Simulation summary

According to DFT-PBEsol, a Br-for-O substitution in pyrite IrO₂ (site fraction 1/16) has a substitution energy of 4.81 eV.
At the PET-OMat-S (machine-learned potential) level, TiPd₃Zn₂(101) (#123) (11.0 Å slab) shows a surface energy σ of 1.48 J m-2.
According to DFT-r2SCAN, the (110) surface of Hf4MoPd3 (P4/mmm) (11.5 Å film) has a near-Fermi-level density of states (DOS, window half-width ≈ 0.2 eV) of 0.930 states/eV per atom.
According to optB86b-vdW, a slab cut parallel to the (110) plane of TiRuRhZn (roughly 8 Å in thickness, outermost Rh sites occupied by Pd) has an E_vac − E_F of 4.66 eV.
At the DFT-r2SCAN level, a neutral Co vacancy in ScCo2 (Fd-3m) (24-atom cell) shows an average outward movement of the atoms coordinating the defect site of -0.025 Å and a maximum host-atom displacement Δr_max of 0.029 Å.
At the DFT-HSE06 level, a Cl-for-O substitution (5-fold site) in orthorhombic perovskite KNbO₃ (site fraction 1/24) shows a calculated largest energy gap near the Fermi level of 2.758 eV and a calculated HOMO-LUMO gap of 0.000 eV.
According to GW (G₀W₀@r²SCAN), MgB₄ (#62) has a calculated largest energy gap near the Fermi level of 0.738 eV and a calculated HOMO-LUMO gap of 0.738 eV.
According to DFT-r2SCAN, the neutral Sb vacancy (site 5 of 6) in InGaAl₄Sb₆ (#1) (24-atom supercell) has an average outward movement of the atoms coordinating the defect site of -0.219 Å and a maximum host-atom displacement Δr_max of 1.094 Å.
According to DFT-PBEsol, Sn₆SSeTe₄ (#164) has an a-axis length of 4.343 Å and a cell length c of 21.12 Å.
At the DFT-r2SCAN level, RaCrS₂ (#129) shows an a-axis length of 4.678 Å, a cell length c of 9.313 Å, a mass density of 5.575 g/cm³, a mean NN distance of 2.643 Å and a shortest interatomic distance d_min of 2.444 Å.
At the MS-B86bl level, Pd₃B₂ (#167) shows an E_form of -0.18 eV per atom.
At the Stillinger-Weber (force field) level, Cd₃ZnSSe₃ (#38) shows a Voigt–Reuss–Hill shear modulus of 33.44 GPa, a polycrystalline Young's modulus (Hill) of 84.72 GPa, a ν_H of 0.267, a polycrystalline longitudinal sound velocity of 4.392 km s⁻¹, a polycrystalline transverse sound velocity of 2.478 km s⁻¹ and a Debye temperature Θ_D from the average sound velocity of 278.5 K.
According to OFR2, a Sb-for-Pt substitution (site 4 of 4) in Pt₄SSe₇ (#156) (site fraction 1/12) has a near-Fermi-level density of states (DOS, window half-width ≈ 0.4 eV) of 0.210 states/eV per atom.
At the PBEsol+D3(BJ) level, a 2D form of InGaS₂ (#186) (1 monolayer) shows a reciprocal of the direction-averaged inverse hole effective mass of 3.282 m₀.
According to DFT-r2SCAN, Ni₃W (#221) has a volume of 11.8 Å^3/atom.
According to DFT-HSE06, Ti₆N₂O(101̄0) (#162) (17.8 Å slab) (remark: doubtful: it includes the strain energy of another functional's geometry) has a surface energy σ of 2.83 J m-2.
According to PET-MAD-S 1.6 (machine-learned potential), MgZn3Sn2SO7 (Cm) (close pair) (remark: doubtful: the cells may differ in a second way, such as a distortion that only some of them made, so their differences needn't come from the stated change) has an energy change ΔE on forming the pair from isolated defects of -0.168 eV.
At the DFT-HSE06 level, InGaPAs (P2) shows a calculated largest energy gap near the Fermi level of 1.170 eV and a calculated HOMO-LUMO gap of 1.170 eV.
According to DFT-PBEsol, Pt5Al (P4/mmm) has a volume of 14.7 Å^3/atom.
According to DFT-HSE06, Ga₂Sc₃InN₆ (#1) has a calculated E_gap of 3.44 eV.
According to DFT-HSE06, Ta₈W(100) (#139) (4.9 Å slab) has a near-Fermi-level density of states (DOS, window half-width ≈ 0.2 eV) of 0.487 states/eV per atom.
According to DFT-r2SCAN, Ge substituting for Al in Y2Pt3Al (P63/mmc) (16.7% Ge) has an a-axis length of 5.545 Å, a cell length c of 8.318 Å, a mean distance between the dopant and its 6 nearest neighbours of 2.695 Å and an atomic volume change ΔΩ/Ω_0 of 0.037 %.
At the WC level, the (100) surface of Ba2MgS2I2 (I4/mmm) (7.4 Å film) (remark: doubtful: it includes the strain energy of another functional's geometry) shows a surface energy σ of 0.55 J m-2.
According to HISS, a 2D form of InSb₃S₂Te₄ (#1) (2L) has a m_e* of 0.36 m₀.
According to DFT-PBEsol, a Pt-for-Pd substitution (6-fold site) in La₆Pd₁₃Zn₄ (#229) (site fraction 1/26) has a near-Fermi-level density of states (DOS, window half-width ≈ 0.4 eV) of 0.382 states/eV per atom.
At the r²SCAN+D3(BJ)-ATM level, the neutral Cu vacancy in Pd₆CuGa (#123) (32-atom supercell) shows a near-Fermi-level density of states (DOS, window half-width ≈ 0.4 eV) of 0.873 states/eV per atom.
According to N12, Ta substituting for Zn in ZnTe (P6422) (1 in 12) (remark: doubtful) has a total spin magnetic moment of the cell of 0.286 μ_B and a maximum site-projected spin moment of 0.135 μ_B.
According to PET-OMAD-S (machine-learned potential), CaRhBi (Pnma) has a volume of 22.5 Å^3/atom.
At the DFT-HSE06 level, LaNiCuSi₂(100) (#129) (6.1 Å slab) shows a calculated E_gap of 0.00 eV.
According to rev-vdW-DF2, Ba₂Pt₆SiAs(112̄0) (#166) (13.4 Å slab) (remark: doubtful: it includes the strain energy of another functional's geometry) has a surface energy σ of 1.03 J m-2.
According to PET-OMAD-S (machine-learned potential), MgCd2ZnTe3S (Cm) has a polycrystalline transverse sound velocity of 1.713 km s⁻¹ and a Debye temperature Θ_D from the average sound velocity of 185.1 K.
According to DFT-r2SCAN, a Si-for-Al substitution in Mn₂CoAl (#216) (site fraction 1/8) has a calculated HOMO-LUMO gap of 0.000 eV.